| crystal | space group | method | result |
|---|---|---|---|
| RaEu2NiO5 | Immm | r2SCAN+U | Bader volume averaged over Ra sites 25.9 Å3; Bader volume averaged over Eu sites 15.0 Å3; Bader volume averaged over Ni sites 8.7 Å3; Bader volume averaged over O sites 13.2 Å3 |
| BaSbO2F | Cmcm | r2SCAN | Bader volume averaged over Ba sites 25.2 Å3; Bader volume averaged over Sb sites 20.4 Å3; Bader volume averaged over O sites 14.3 Å3; Bader volume averaged over F sites 19.1 Å3 |
| ordered Cu3In0.2Al0.8 | P4/mmm | r2SCAN | Bader volume averaged over Cu sites 13.6 Å3; Bader volume averaged over In sites 15.8 Å3; Bader volume averaged over Al sites 7.4 Å3 |
| Sc5Bi3 | Pnma | r2SCAN | Bader volume averaged over Sc sites 14.7 Å3; Bader volume averaged over Bi sites 40.8 Å3 |
| PtAs | P-3m1 | r2SCAN | Bader volume averaged over Pt sites 20.1 Å3; Bader volume averaged over As sites 18.7 Å3 |
| CoNiZnSn | F-43m | r2SCAN | Bader volume averaged over Co sites 12.7 Å3; Bader volume averaged over Ni sites 13.0 Å3; Bader volume averaged over Zn sites 11.8 Å3; Bader volume averaged over Sn sites 16.7 Å3 |
| LaYMg14 | Amm2 | r2SCAN | Bader volume averaged over La sites 34.6 Å3; Bader volume averaged over Y sites 25.3 Å3; Bader volume averaged over Mg sites 23.9 Å3 |
| T-type diytterbium trisulfide | - | r2SCAN+rVV10 | Bader volume averaged over Yb sites 14.8 Å3; Bader volume averaged over S sites 30.7 Å3 |
| Na2SrCoV2O8 | P2_1/c | r2SCAN+U | Bader volume averaged over Na sites 8.3 Å3; Bader volume averaged over Sr sites 16.7 Å3; Bader volume averaged over Co sites 9.1 Å3; Bader volume averaged over V sites 7.3 Å3; Bader volume averaged over O sites 15.2 Å3 |
| Li3HTe | Pm-3m | r2SCAN | Bader volume averaged over Li sites 3.8 Å3; Bader volume averaged over H sites 14.4 Å3; Bader volume averaged over Te sites 48.2 Å3 |
| C3H14F2N2O13S2U2 | P21 | r2SCAN+rVV10 | Bader volume averaged over N sites 12.8 Å3; Bader volume averaged over H sites 3.9 Å3; Bader volume averaged over U sites 14.4 Å3; Bader volume averaged over C sites 8.0 Å3; Bader volume averaged over O sites 16.5 Å3; Bader volume averaged over S sites 3.5 Å3 |
| Ba3Ag2As4 | C2/m | r2SCAN+rVV10 | Bader volume averaged over Ba sites 27.3 Å3; Bader volume averaged over Ag sites 23.9 Å3; Bader volume averaged over As sites 30.3 Å3 |
| Ni3ZnC | Pm-3m | r2SCAN | Bader volume averaged over Ni sites 10.7 Å3; Bader volume averaged over Zn sites 12.1 Å3; Bader volume averaged over C sites 7.8 Å3 |
| SrPt2Al | Pnma | r2SCAN | Bader volume averaged over Sr sites 18.0 Å3; Bader volume averaged over Pt sites 30.1 Å3; Bader volume averaged over Al sites 6.6 Å3 |
| LaSc2NiRh2Sn3 | Amm2 | r2SCAN | Bader volume averaged over La sites 20.0 Å3; Bader volume averaged over Sc sites 11.7 Å3; Bader volume averaged over Ni sites 16.1 Å3; Bader volume averaged over Rh sites 24.3 Å3; Bader volume averaged over Sn sites 23.5 Å3 |
| SrSnTe2 | P2_1/c | r2SCAN+rVV10 | Bader volume averaged over Sr sites 20.3 Å3; Bader volume averaged over Sn sites 28.6 Å3; Bader volume averaged over Te sites 46.6 Å3 |
| Ca2AuSn | Amm2 | r2SCAN | Bader volume averaged over Ca sites 15.2 Å3; Bader volume averaged over Au sites 37.9 Å3; Bader volume averaged over Sn sites 40.1 Å3 |
| lead monotelluride | I4/mmm | r2SCAN+rVV10 | Bader volume averaged over Pb sites 30.6 Å3; Bader volume averaged over Te sites 42.2 Å3 |
| AgMnZrS4 | Imma | r2SCAN | Bader volume averaged over Ag sites 21.4 Å3; Bader volume averaged over Mn sites 10.6 Å3; Bader volume averaged over Zr sites 12.5 Å3; Bader volume averaged over S sites 25.7 Å3 |
| Y3ScMg4 | P4/mmm | r2SCAN | Bader volume averaged over Y sites 23.7 Å3; Bader volume averaged over Sc sites 19.4 Å3; Bader volume averaged over Mg sites 30.7 Å3 |
| Cs2K3NaI6 | C2/m | r2SCAN+rVV10 | Bader volume averaged over Cs sites 40.4 Å3; Bader volume averaged over K sites 23.7 Å3; Bader volume averaged over Na sites 11.9 Å3; Bader volume averaged over I sites 63.3 Å3 |
| NiRhPt6 | P4/mmm | r2SCAN | Bader volume averaged over Ni sites 10.0 Å3; Bader volume averaged over Rh sites 13.3 Å3; Bader volume averaged over Pt sites 15.7 Å3 |
| ordered Hf0.5Zr0.5Cu | P4/mmm | r2SCAN | Bader volume averaged over Hf sites 15.0 Å3; Bader volume averaged over Zr sites 16.4 Å3; Bader volume averaged over Cu sites 18.5 Å3 |
| CaMg4Pd15 | P4/mmm | r2SCAN | Bader volume averaged over Ca sites 11.2 Å3; Bader volume averaged over Mg sites 5.4 Å3; Bader volume averaged over Pd sites 18.6 Å3 |
| Rb3SiPo3 | C2/m | r2SCAN+rVV10 | Bader volume averaged over Rb sites 31.7 Å3; Bader volume averaged over Si sites 19.7 Å3; Bader volume averaged over Po sites 60.2 Å3 |
| Pt2TaGa | P4/mmm | r2SCAN | Bader volume averaged over Pt sites 18.7 Å3; Bader volume averaged over Ta sites 13.4 Å3; Bader volume averaged over Ga sites 11.0 Å3 |
| ZrNb2Ru | Immm | r2SCAN | Bader volume averaged over Zr sites 14.1 Å3; Bader volume averaged over Nb sites 17.4 Å3; Bader volume averaged over Ru sites 22.1 Å3 |
| Mg5In2Si2 | Cmce | r2SCAN | Bader volume averaged over Mg sites 7.4 Å3; Bader volume averaged over In sites 40.9 Å3; Bader volume averaged over Si sites 35.8 Å3 |
| Nb4Ir5Sb5 | I-4 | r2SCAN | Bader volume averaged over Nb sites 14.5 Å3; Bader volume averaged over Ir sites 24.0 Å3; Bader volume averaged over Sb sites 23.4 Å3 |
| BaPd2Sn | Pmmn | r2SCAN | Bader volume averaged over Ba sites 28.9 Å3; Bader volume averaged over Pd sites 24.0 Å3; Bader volume averaged over Sn sites 26.9 Å3 |
| FeCoRuAl | F-43m | r2SCAN | Bader volume averaged over Fe sites 10.5 Å3; Bader volume averaged over Co sites 13.6 Å3; Bader volume averaged over Ru sites 20.1 Å3; Bader volume averaged over Al sites 5.5 Å3 |
| CaCuAs | P6_3/mmc | r2SCAN | Bader volume averaged over Ca sites 13.6 Å3; Bader volume averaged over Cu sites 17.2 Å3; Bader volume averaged over As sites 28.6 Å3 |